compound & space group & system & theory & remark & result & experiment \\
\hline
alpha-quartz silicon(IV) oxide & - & carbon substituting for oxygen, total spin moment of 2 μB in the 0 charge state and 1 μB in the -1 charge state & HSE06 & - & transition level ε(0/−) measured from the VBM 5.11 eV; transition level ε(0/−) measured down from the CBM 2.71 eV & - \\
HfO2 (hafnium dioxide) & Pca21 & tantalum substituting for hafnium, total spin moment of 1 μB in the -4 charge state and 0 μB in the -5 charge state & HSE06 & an unsure charge correction; the host itself traps this carrier about as well & transition level ε(4−/5−) measured from the VBM 5.74 eV; transition level ε(4−/5−) measured down from the CBM 0.35 eV & - \\
cubic aluminum monophosphide & - & chlorine substituting for phosphorus & r2SCAN with HSE06 band edges & - & transition level ε(2+/+) measured from the VBM 1.81 eV; transition level ε(2+/+) measured down from the CBM 0.48 eV; transition level ε(+/0) measured from the VBM 2.13 eV; transition level ε(+/0) measured down from the CBM 0.15 eV & - \\
cubic Y2O3 & Ia-3 & Sr on Y's site, on the 8a site with 6 O neighbours at a mean 2.28 Å & r2SCAN with HSE06 band edges + a polaron self-interaction correction & the host's gap may be too narrow; this method missed its lab check & transition level ε(0/−) measured from the VBM 1.03 eV; transition level ε(0/−) measured down from the CBM 4.62 eV & - \\
diamond-cubic germanium & - & fluorine interstitial defect, ground-state structure at each charge state q & DD-r2SCAN & - & transition level ε(+/−) measured from the VBM 0.04 eV; rate of change with pressure of E_T − E_V for the (+1/-1) level -37 meV/GPa; d[E_C − ε(+1/-1)]/dP 86 meV/GPa & - \\
InGaZnO4 (indium gallium zinc oxide) & P2/m & oxygen divacancy (Vac_O–Vac_O), cation-ordered cell, pair of O sites: 2 Ga + 2 Zn neighbours, average bond length 1.99 Å, and 2 Ga + 2 Zn neighbours, average bond length 1.99 Å, M = 1 μB at charge +1, M = 0 μB at charge 0, metastable structure in charge state +1 & HISS & one charge is never the lowest (negative U); this method missed its lab check & transition level ε(+/0) measured from the VBM 3.00 eV; transition level ε(+/0) measured down from the CBM 1.05 eV & - \\
Mo on an inner site of N in free-standing monolayer MoSi2N4 & - & - & r2SCAN+rVV10 with spin–orbit coupling & such values missed their lab check & transition level ε(−/2−) measured from the VBM 2.58 eV; transition level ε(−/2−) measured down from the CBM -0.68 eV; (-1/-2) charge transition level relative to the vacuum level -2.89 eV & - \\
ferroelectric lithium metatantalate & - & boron interstitial defect & DD-RSH-CAM & a lower state may be missing; this method missed its lab check & transition level ε(3+/+) measured from the VBM 5.69 eV; transition level ε(3+/+) measured down from the CBM 0.93 eV; transition level ε(+/−) measured from the VBM 5.92 eV; transition level ε(+/−) measured down from the CBM 0.70 eV & - \\
InAl7N8 & Cm & Ag on In's site, an ordered alloy & DD-RSH-CAM & less sure for a partly filled d or f shell & transition level ε(+/0) measured from the VBM 1.67 eV; transition level ε(+/0) measured down from the CBM 3.56 eV; transition level ε(0/−) measured from the VBM 2.26 eV; transition level ε(0/−) measured down from the CBM 2.97 eV; transition level ε(−/2−) measured from the VBM 2.89 eV; transition level ε(−/2−) measured down from the CBM 2.34 eV & - \\
YAl3N4 & Cm & interstitial C, an ordered alloy & r2SCAN with HSE06 band edges & a lower state may be missing; an unsure finite-size correction; the host's gap may be too narrow & transition level ε(4+/2+) measured from the VBM 0.75 eV; transition level ε(4+/2+) measured down from the CBM 2.96 eV & - \\
S vacancy in freestanding monolayer 2H-MoS2 & - & - & r2SCAN+rVV10 with spin–orbit coupling & such values missed their lab check & transition level ε(0/−) measured from the VBM 1.53 eV; transition level ε(0/−) measured down from the CBM 0.20 eV; (0/-1) charge transition level relative to the vacuum level -4.60 eV & - \\
ZB indium monophosphide & - & iron substituting for indium & DD-RSH-CAM & less sure for a partly filled d or f shell; this method missed its lab check & transition level ε(0/−) measured from the VBM 0.68 eV; transition level ε(0/−) measured down from the CBM 0.77 eV & InP (F-43m): defect level above the valence band 0.8 eV (for Fe, deep acceptor, ionisation energy), defect level below the conduction band 0.66 eV (for Fe, deep acceptor, electrical transport) \\